DFT (PBEsol) run on Au4Si (space group I-42m), (110) surface, 4.0 Å film finished: surface formation energy = 1.01 J/m²
HSE06 hybrid DFT run on hexagonal CrIr (space group P6̄m2, No. 187), Rh_Ir, 1-in-18 replacement finished: N(E) within ~0.4 eV of E_F = 0.673 states/eV per atom